Calculations on Ga$_{2}$AlSbAs$_{2}$ [I$\bar{4}$m2] with PET-OMAD-S (machine-learned potential) (remark: without LO-TO splitting) yield a highest Γ-point phonon frequency of 350 1/cm.
Calculations on PbSi$_{5}$N$_{8}$ [R$\bar{3}$m] with PET-OMat-S (machine-learned potential) (remark: without LO-TO splitting) yield a highest Γ-point phonon frequency of 853 1/cm.